{"compound": "CuPt-ordered Ga0.5Al0.5As", "method": "r2SCAN", "ω_max [cm⁻¹]": 385, "zone-center wavenumber νLO of the highest longitudinal mode [cm⁻¹]": 385, "mean vibrational frequency [cm⁻¹]": 211, "ΘD from the first moment of the phonon DOS [K]": 405, "widest phononic band gap [cm⁻¹]": 65, "zero-point vibrational energy [meV per atom]": 39.2}
{"compound": "MnFeP4O12", "space_group": "C2/c", "method": "HSE06", "optical permittivity ε_opt": 2.62, "real part of the refractive index": 1.62, "birefringence Δn": 0.020, "below-bandgap Fresnel reflectance": 0.056, "high-frequency polarizability α∞ [Å³ per formula unit]": 18.6}
{"compound": "K3Ho(PO4)2", "space_group": "P2_1/m", "system": "evaluated at temperature T = 600 K", "method": "r2SCAN", "median phonon MFP for thermal transport [nm]": 5.0, "κ-weighted median phonon speed [km s⁻¹]": 2.6, "median heat-carrier lifetime [ps]": 1.8}
{"compound": "zinc metaarsenite", "space_group": "P4_2/mbc", "system": "evaluated at temperature T = 300 K", "method": "r2SCAN", "κL [W/m-K]": 3.0, "isotopically pure lattice thermal conductivity [W/m-K]": 3.0, "κL at 100 nm grain size [W/m-K]": 2.3, "lattice thermal diffusivity [mm²/s]": 1.3, "constant-volume heat capacity [MJ/(m³ K)]": 2.28, "heat-capacity-weighted anharmonic phonon linewidth as a percentage of frequency": 3.3}
{"compound": "Zn3InAlSe6", "space_group": "R3", "method": "HSE06", "optical permittivity ε_opt": 6.02, "real part of the refractive index": 2.45, "birefringence Δn": 0.034, "below-bandgap Fresnel reflectance": 0.177, "high-frequency polarizability α∞ [Å³ per formula unit]": 40.0}
{"compound": "molybdenum triboride", "space_group": "R-3m", "method": "r2SCAN", "plasma frequency [eV]": 3.0, "Fermi velocity vF (rms) [×10⁶ m/s]": 0.53, "ħω_ln [meV]": 48, "coupling-weighted RMS phonon energy [meV]": 65, "product λ⟨ω²⟩ of electron-phonon coupling strength and mean-square phonon energy [meV²]": 1000, "median phonon energy weighted by α²F(ω)/ω [meV]": 54}
{"compound": "KGaI4", "space_group": "P2_1/c", "method": "r2SCAN and r2SCAN+rVV10", "highest polar longitudinal optical phonon frequency [cm⁻¹]": 237}
{"compound": "La3CuSnS7", "space_group": "P63", "method": "r2SCAN", "remark": "signs depend on the cell's orientation", "Pockels tensor component r33 [pm/V]": 1.24, "Pockels tensor component r13 [pm/V]": -0.52, "Pockels tensor component r51 [pm/V]": 0.41, "Pockels tensor component r41 [pm/V]": -0.19}
{"compound": "ordered W0.5Mo0.5", "space_group": "Fd-3m", "method": "r2SCAN", "V/N [Å³ per atom]": 15.8}
{"compound": "YAuO3", "space_group": "Pbcm", "system": "n-type conduction", "method": "HSE06 + spin-orbit coupling", "thermopower at 600 K for a doping level of 1e+18 cm⁻³ [uV/K]": -790, "thermopower at 600 K for a doping level of 1e+19 cm⁻³ [uV/K]": -592, "thermopower at 600 K for a doping level of 1e+20 cm⁻³ [uV/K]": -393, "thermopower at 600 K for a doping level of 1e+21 cm⁻³ [uV/K]": -195}
{"compound": "Ti2Ni2InSb", "space_group": "I-42d", "method": "r2SCAN", "low-frequency dielectric constant": 30.4}
{"compound": "Rb4La3CeSe8", "space_group": "R-3m", "method": "r2SCAN+rVV10", "rms atomic displacement of rubidium per Cartesian direction at 0 K [Å]": 0.052, "rms atomic displacement of lanthanum per Cartesian direction at 0 K [Å]": 0.037, "rms atomic displacement of cerium per Cartesian direction at 0 K [Å]": 0.037, "rms atomic displacement of selenium per Cartesian direction at 0 K [Å]": 0.045}
{"compound": "layered Li2MnO3", "method": "r2SCAN+U", "F_vib including zero-point energy at 50 K [meV per atom]": 78, "F_vib including zero-point energy at 100 K [meV per atom]": 77, "F_vib including zero-point energy at 200 K [meV per atom]": 73, "F_vib including zero-point energy at 298 K [meV per atom]": 62, "F_vib including zero-point energy at 600 K [meV per atom]": -4, "F_vib including zero-point energy at 1000 K [meV per atom]": -146}
{"compound": "CaV2O5", "space_group": "Pmmn", "method": "r2SCAN+U", "mean Ca on-site force constant [N/m]": 114, "mean V on-site force constant [N/m]": 566, "mean O on-site force constant [N/m]": 237}
{"compound": "C11b tungsten silicide", "method": "r2SCAN", "mean coefficient of linear thermal expansion at 100 K [ppm/°C]": 2.6, "mean coefficient of linear thermal expansion at 200 K [ppm/°C]": 5.3, "mean coefficient of linear thermal expansion at room temperature [ppm/°C]": 6.4, "mean coefficient of linear thermal expansion at 400 K [ppm/°C]": 6.8, "mean coefficient of linear thermal expansion at 500 K [ppm/°C]": 7.1, "mean coefficient of linear thermal expansion at 700 K [ppm/°C]": 7.3, "experimental value": "linear thermal expansion coefficient 7.79 10⁻⁶/K (298 to 773 K)"}
{"compound": "IrSbSe", "space_group": "Pca2_1", "system": "valence-band holes", "method": "HSE06 + spin-orbit coupling", "thermopower at room temperature for a doping level of 1e+18 cm⁻³ [uV/K]": 591, "thermopower at room temperature for a doping level of 1e+19 cm⁻³ [uV/K]": 395, "thermopower at room temperature for a doping level of 1e+20 cm⁻³ [uV/K]": 213, "thermopower at room temperature for a doping level of 1e+21 cm⁻³ [uV/K]": 72}
{"compound": "CsMgI3", "space_group": "P63/mmc", "method": "r2SCAN+rVV10", "ω_max [cm⁻¹]": 276, "mean vibrational frequency [cm⁻¹]": 89, "ΘD from the first moment of the phonon DOS [K]": 170, "widest phononic band gap [cm⁻¹]": 42, "zero-point vibrational energy [meV per atom]": 16.5, "mass-specific isochoric heat capacity at 298 K [J/g·K]": 0.227}
{"compound": "dipotassium trithionate", "space_group": "Pnma", "method": "r2SCAN", "highest polar longitudinal optical phonon frequency [cm⁻¹]": 1271}
{"compound": "NaSr3NbO6", "space_group": "R-3c", "system": "evaluated at temperature T = 300 K", "method": "r2SCAN", "median phonon MFP for thermal transport [nm]": 30, "κ-weighted median phonon speed [km s⁻¹]": 3.1, "median heat-carrier lifetime [ps]": 9.6}
{"compound": "Li2In2SiS6", "space_group": "Cc", "method": "r2SCAN", "Fröhlich effective mass for holes [m_e]": 1.2, "me* (Fröhlich model) [m_e]": 0.42}
{"compound": "HfTi2Pd4As4", "space_group": "Pm", "system": "valence-band holes", "method": "r2SCAN + spin-orbit coupling", "remark": "The undoped crystal's own electrons and holes change the coefficient by 10 μV/K or more up to 10²⁰ per cm³ at 300 K, up to 10²¹ at 600 K and up to 10²¹ at 900 K, and the second set's often at heavier doping and lower temperature too. Those values, of which some even have their sign reversed, hang on the overlap, and on giving electrons and holes the same relaxation time. r2SCAN can close a real gap. HSE06 gives these bands no gap", "maximum power factor divided by relaxation time at room temperature [×10¹⁰ W/(m K² s)]": 4.5, "maximum power factor divided by relaxation time at 600 K [×10¹⁰ W/(m K² s)]": 7.5, "maximum power factor divided by relaxation time at 900 K [×10¹⁰ W/(m K² s)]": 9.3}
{"compound": "Y2MnS4", "space_group": "Fd-3m", "system": "evaluated at temperature T = 600 K", "method": "r2SCAN", "κL [W/m-K]": 3.5, "isotopically pure lattice thermal conductivity [W/m-K]": 3.5, "κL at 100 nm grain size [W/m-K]": 2.1, "lattice thermal diffusivity [mm²/s]": 2.1, "constant-volume heat capacity [MJ/(m³ K)]": 1.67, "heat-capacity-weighted anharmonic phonon linewidth as a percentage of frequency": 3.3}
{"compound": "double perovskite Sr2CeIrO6", "method": "r2SCAN", "F_vib including zero-point energy at 50 K [meV per atom]": 52, "F_vib including zero-point energy at 100 K [meV per atom]": 50, "F_vib including zero-point energy at 200 K [meV per atom]": 37, "F_vib including zero-point energy at 298 K [meV per atom]": 16, "F_vib including zero-point energy at 600 K [meV per atom]": -88, "F_vib including zero-point energy at 1000 K [meV per atom]": -282}
{"compound": "Pt3Ge2", "space_group": "Cmcm", "method": "r2SCAN", "frequency-pressure slope of the highest phonon mode [cm-1/GPa]": 2.2, "Gruneisen parameter of the highest phonon mode": 1.71, "min. Grüneisen γ (modes ≥ 50 cm-1)": 1.6, "B0 [GPa]": 181}